Simulation summary

## Pb₈Se₃Te₅ in P2/m, neutral Te monovacancy (site 1 of 3), 32-atom cell, from the pure elements
LDA results
remark: doubtful: it includes the strain energy of another functional's geometry
formation energy E_f: 2.43 eV

## ZnCa₃Sr in Cm, neutral Ca monovacancy (site 3 of 6), 30-atom cell, from the pure elements
PET-OMAD-S (machine-learned potential) results
formation energy E_f: 0.81 eV

## SnB₂TiO₆ in R-3, neutral O monovacancy, 40-atom cell, from the pure elements
BLYP results
remark: doubtful: it includes the strain energy of another functional's geometry
formation energy E_f: 6.16 eV

## cadmium(II) selenide (CdSe) in R3m, neutral Se monovacancy (site 3 of 3), 42-atom cell, Cd-rich
PBEsol results
formation energy E_f: 1.71 eV

## AgNiCa₂C in P4/mmm, neutral Ag monovacancy, 30-atom cell, from the pure elements
r2SCAN results
formation energy E_f: 0.38 eV

## SnAl₅Ca₂Sr₃ in P-6m2, neutral Ca monovacancy, 33-atom cell, from the pure elements
r2SCAN results
formation energy E_f: 1.26 eV

## Ge₈SSe₃Te₄ in Pm, neutral Ge monovacancy (site 4 of 8), 32-atom cell, from the pure elements
r²SCAN+rVV10 results
formation energy E_f: 0.51 eV

## Mg9In4 in I4/m, neutral In vacancy, 39-atom cell, Mg-rich
PBEsol results
remark: doubtful
formation energy E_f: 0.82 eV

## Pd₃Ca₂Sb₂ in C2/m, neutral Pd monovacancy (6-fold site), 28-atom cell, from the pure elements
AM05 results
remark: doubtful: it includes the strain energy of another functional's geometry
formation energy E_f: 1.30 eV

## PbSnSe2, neutral Se-on-Pb antisite in a sheet, 36-atom cell, from the pure elements
HSE06 results
remark: doubtful: it includes the strain energy of another functional's geometry
formation energy E_f: 1.56 eV

## Mg9In2Sn in P4/mmm, neutral In interstitial, 24-atom cell, from the pure elements
HSE06 results
remark: doubtful: it includes the strain energy of another functional's geometry
formation energy E_f: 2.55 eV

## Ga₂Ir₂FeTi₂Mg in P-4m2, neutral antisite Fe on the Mg sublattice, 32-atom cell, from the pure elements
PBEsol results
formation energy E_f: -0.67 eV

## Mg2Y2Cu in C2/c, neutral Y vacancy, 30-atom cell, from the pure elements
MACE-MPA-0 (machine-learned potential) results
formation energy E_f: 1.68 eV

## SrCaAuAl in Amm2, neutral Al-on-Sr antisite, 24-atom cell, from the pure elements
PBEsol results
formation energy E_f: 0.64 eV

## Al₃Ni₂Nb in P4/mmm, neutral Al monovacancy (4-fold site), 24-atom cell, from the pure elements
TM results
remark: doubtful: it includes the strain energy of another functional's geometry
formation energy E_f: 3.17 eV

## NbTaP₂ in Pc, neutral Nb monovacancy (site 2 of 2), 32-atom cell, from the pure elements
LDA results
remark: doubtful: it includes the strain energy of another functional's geometry
formation energy E_f: 4.91 eV